r²SCAN run on hexagonal ErNi4B (P6/mmm) finished: ħω_p = 3.7 eV, square root of the mean-square Fermi velocity = 0.42 ×10⁶ m/s, electron–phonon coupling-weighted log-average phonon energy ħω_log = 18 meV, Allen–Dynes root-mean-square phonon frequency ω_2 = 26 meV, EPC constant λ × second moment of the phonon energy ⟨ω²⟩ = 160 meV², phonon energy ħω where cumulative λ(ω) reaches λ/2 = 17 meV
r²SCAN run on hexagonal YPtSn (P-62m) finished: ħω_p = 2.9 eV, square root of the mean-square Fermi velocity = 0.49 ×10⁶ m/s, Fermi-level density of states g(E_F) summed over spin = 0.30 per eV per atom, λ_ep = 0.20, transport EPC parameter = 0.23, energy below which phonons contribute 50% of the transport coupling constant λ_tr = 11 meV
PBEsol + SOC run on tetragonal TaGa2Al (I-4m2) finished: plasma frequency along the a axis = 2.1 eV, plasma frequency ω_p along c = 1.5 eV
r²SCAN run on La3NiPd2Sn3 (P-62m) finished: plasma frequency along the a axis = 1.6 eV, plasma frequency ω_p along c = 2.6 eV